Calculated properties

Na3Pu2VSe6 (space group C2/m) was studied in r2SCAN meta-GGA, where its sizes of spin moments (with spin-orbit coupling, Pu) equals 4.41 μB, its sizes of spin moments (with spin-orbit coupling, V) equals 2.37 μB and its net spin moment (with spin-orbit coupling) equals 11.69 μB per formula unit. hexagonal Fe2Ga (space group P63/mmc, no. 194) was studied in r2SCAN meta-GGA, where its states at the Fermi level per eV per atom of its element (Fe 3d) equals 0.76, its states at the Fermi level per eV per atom of its element (Ga 4s) equals 0.039 and its states at the Fermi level per eV per atom of its element (Ga 4p) equals 0.23. Within r2SCAN+rVV10, trigonal Li2HfCl6 (lithium hafnium chloride) (space group P-31c, no. 163) is found to have a mean electron effective mass of 4.30 m_e. Within r2SCAN meta-GGA, monoclinic FeCo2Pd6 (space group C2/m, no. 12) is found to have an electrons per atom (filled shells, Fe 3d) of 6.4, a band centre from the Fermi level (filled shells, Fe 3d) of -3.79 eV, an electrons per atom (filled shells, Co 3d) of 7.6, a band centre from the Fermi level (filled shells, Co 3d) of -2.92 eV, an electrons per atom (filled shells, Pd 4d) of 9.3 and a band centre from the Fermi level (filled shells, Pd 4d) of -2.90 eV. rhombohedral NaLiPb2Br6 (space group R3, no. 146) was studied in HSE06 hybrid DFT, where its calculated least direct gap equals 4.19 eV, its calculated band gap with spin-orbit coupling equals 3.07 eV and its calculated least direct gap with spin-orbit coupling equals 3.10 eV. Ag3In2GaSe6 (space group C2) was studied in r2SCAN+rVV10, where its mean Bader basin volume (Ag) equals 23.7 Å³, its mean Bader basin volume (In) equals 21.0 Å³, its mean Bader basin volume (Ga) equals 14.8 Å³ and its mean Bader basin volume (Se) equals 31.7 Å³. Within r2SCAN meta-GGA, rhombohedral AuIn2S (space group R-3m, no. 166) is found to have an interband ε2 (3 eV) of 11 and an interband ε2 (5 eV) of 5.2. cubic Ca6Sn2O (space group Fm-3m, no. 225) was studied in r2SCAN meta-GGA, where its elastic constant (C11) equals 88.1 GPa, its elastic constant (C12) equals 21.7 GPa and its elastic constant (C44) equals 43.8 GPa. rhombohedral In2HfI6 (space group R-3, no. 148) was studied in r2SCAN+rVV10, where its bulk over shear modulus equals 2.91, its longitudinal sound speed equals 1.95 km/s, its transverse sound speed equals 0.95 km/s, its mean sound speed equals 1.06 km/s, its Debye temperature equals 93 K and its minimum lattice thermal conductivity equals 0.18 W/(m K). Within r2SCAN+rVV10 shifted to the HSE06 gap, C31H16BF13N2 (space group P1) is found to have a refractive index at long wavelengths of 1.89, an electronic permittivity of 3.58, a birefringence at long wavelengths of 0.432, a birefringence at 589 nm of 3.437, an onset of direct absorption at 1 per μm of 2.04 eV and a calculated onset above band gap of 0.00 eV. monoclinic Pd8SnTe2 (space group C2/m, no. 12) was studied in r2SCAN meta-GGA, where its electrons per atom (filled shells, Te 5s) equals 1.7, its band centre from the Fermi level (filled shells, Te 5s) equals -12.44 eV, its electrons per atom (filled shells, Te 5p) equals 4.0 and its band centre from the Fermi level (filled shells, Te 5p) equals -4.79 eV. Within r2SCAN+rVV10, tetragonal BaSrAu (space group I4mm, no. 107) is found to have a permittivity at 633 nm (ε1) of -8.3 and a permittivity at 633 nm (ε2) of 9.8.